amorphous In-Zn oxide (In:Zn = 1:3), Zn atom (bonded to 3 O; 1.88 Å from the defect) at an O vacancy (charge +2; the missing O was bonded to 4 Zn; nearest metals Zn at 1.5 Å, Zn at 1.9 Å, Zn at 2.8 Å, Zn at 2.9 Å and Zn at 3.0 Å)
functional: r²SCAN
remark: such values missed their lab check; a learned potential made the glass; includes a lasting rearrangement of the glass
electric quadrupole interaction constant C_Q(⁶⁷Zn): 46.2 MHz
η_Q: 0.45

otherwise H-covered Si0.75Ge0.25(001)-2×1, band of the Si-Si stretch of SiH3 bonded to Si (mixed with the motion of the slab's own bonds; 2 modes per cell) at the reacting site after the step Si2H6(g) → SiH3* + SiH3* (at the two atoms of one dimer (bare Si and bare Si)), 2.4 nm² cell
functional: GGA-PBEsol
remark: the product may have lower forms
⟨d⟩ of the stretching bonds: 2.338 Å